Simulation summary

crystal	symmetry	case	method	remark	result
three-N-backbonded Ga dangling bond plus OH near the interface between SiO2 and the polar faces of Al0.25Ga0.75N	-	cation-polar (0001) Al0.25Ga0.75N/SiO2 interface #1, site 0.6 Å into Al0.25Ga0.75N	HISS	one site in one model; a metastable level in HSE06; a lower structure may be missing; the passivant also bonds to other atoms; the same calculation in HSE06 missed its lab check	energy of the +2/+1 transition level relative to the valence-band edge of Al0.25Ga0.75N 0.79 eV; energy of the +1/0 transition level relative to the valence-band edge of Al0.25Ga0.75N 0.05 eV
clean β-Ga2O3(010) slab	-	surface O atom (bonded to 2 Ga, and to W of the adsorbate; 0.2 Å below the adsorbate-free surface's top heavy atom) beside reacted WF6 (split into F5W (on Ga and O) and F (on Ga)), at a coverage of 0.73/nm²	HSE06 ΔSCF on r2SCAN+rVV10 geometries	its lab check passed, but had no case like this; the surface is metastable, as it has a lower form; other products may be lower	O 1s binding energy (referenced to the vacuum level of the adsorbate-free surface, calibrated to one measured line) 537.14 eV; ΔBE(O 1s) vs. the substrate peak 0.84 eV
alpha-quartz GeO2	P3121	Mn_Ge	hybrid DFT (HSE06)	a charge may not be stable; this method missed its lab check	q_min (lowest stable charge state) -2 e
monoclinic HfO2	-	V_O–La_Hf pair, charge -1, on the O site with 3 Hf at 2.04 to 2.14 Å, atom: Hf with 6 O at 2.08 to 2.34 Å, 2.0 Å from the defect	HSE06 ΔSCF on r2SCAN geometries	such values missed their lab check, which had only other elements; the frozen core may make Hf's shifts 10 to 20% too large	Hf 4f core-level shift relative to the perfect crystal -0.90 eV
m-ZrO2	-	Ti_Zr–C_O pair, charge -1, spin 1/2, on the O site with 4 Zr at a mean 2.21 Å, about C1 symmetry, nucleus: Zr with 6 O at 2.04 to 2.30 Å and 1 C at 2.35 Å, 2.35 Å from the atom with the most spin	hybrid DFT (HSE06)	hardly checked against measurements for such a metal; this charge is never the stable one; the isotropic part is numerically unsure by about 3 MHz; the isotropic part lacks core polarization	isotropic component of the ⁹¹Zr hyperfine tensor -73.4 MHz
indium gallium oxide (amorphous, 1 In per 5 Ga)	-	O atom (bonded to 3 Ga; 3.29 Å from the defect) at interstitial H (charge -1; as H on metal; nearest metals Ga at 1.5 Å, In at 2.5 Å, Ga at 2.8 Å, Ga at 2.9 Å and Ga at 3.2 Å)	LAK on r2SCAN geometries	such values missed their lab check; a learned potential made the glass; usually not the lowest form at this charge	¹⁷O quadrupole coupling constant (C_Q) 4.24 MHz
Cu	Fm-3m	Ni_Cu-H_i pair, separated by 1.55 Å, 3 host atoms adjacent to both, 3 Cu around H, 108-site supercell	DFT (r2SCAN)	not checked against measurements	E_bind (> 0 attractive, < 0 repulsive) 0.026 eV
amorphous indium gallium zinc oxide with an atomic ratio of In:Ga:Zn = 1:4:1	-	O atom (neighbours Ga at 1.80 Å (which has 4 O), Ga at 1.94 Å (4 O), Zn at 1.97 Å (5 O)), no defects, quench #2, broadening = 1 eV, energy calibrated to expt. ZnO peak	r2SCAN with a full core hole	not checked against measurements; a learned potential made the glass	O K-edge absorption intensity at the top of peak 1 of 4 (as a cross section) 1.03 Mb; X-ray absorption cross-section σ at the 2nd of 4 O K-edge peaks 0.76 Mb; O K-edge XAS peak height (absolute cross section, 3rd of 4 peaks) 0.89 Mb; maximum cross-section of the 4th of 4 peaks in the O K-edge absorption spectrum 0.41 Mb
low-density amorphous structure of InGaZnO4 at 4.75 grams per cubic centimetre	-	O atom (bonded to 2 In and 1 Zn; 3.63 Å from the defect) at interstitial H (charge +1; as a hydroxyl; nearest metals Ga at 2.4 Å, Zn at 2.6 Å, In at 2.7 Å, Ga at 3.2 Å and Zn at 3.3 Å)	HSE06 on r2SCAN geometries	such values missed their lab check; a learned potential made the glass; includes a lasting rearrangement of the glass	¹⁷O quadrupole coupling constant (C_Q) 3.04 MHz
amorphous phase of MgSiO3	-	reaction Mg-O + HCl → Mg-Cl + H-O of one molecule with one Mg-O bond, at a representative 2.35 Å Mg–O bond, with the attacked Mg coordinated by 6 O, and the leaving O by 1 Si and 3 Mg at 79°, 113° and 126° to that bond	PBE0-D3(BJ) on r2SCAN+rVV10 geometries	a learned potential made the glass	computed Γ-point band gap of the cell before the molecule is introduced 6.43 eV
dissociation of adsorbed CHCCCHCHO into adsorbed CHCCCHCO and H on Rh(100)	-	-	optB88-vdW//rev-vdW-DF2	not checked against measurements	reaction energy at infinite separation of the adsorbed species -0.32 eV
reactant complex of the gas-phase protolysis Rh(hfac)(CO)2 + HN(CH3)2 → Rh(N(CH3)2)(CO)2 + Hhfac	-	singlet; Hhfac: hexafluoroacetylacetone (enol), hfac: hexafluoroacetylacetonate	r2SCAN-D4//ωB97X-D3(BJ)	not checked against measurements	enthalpy relative to the separated reactants at 298 K -42.8 kJ mol⁻¹